[r²SCAN] Pa3Rb4Si4O17 (C2/m): average volume per atom = 18 Å³/atom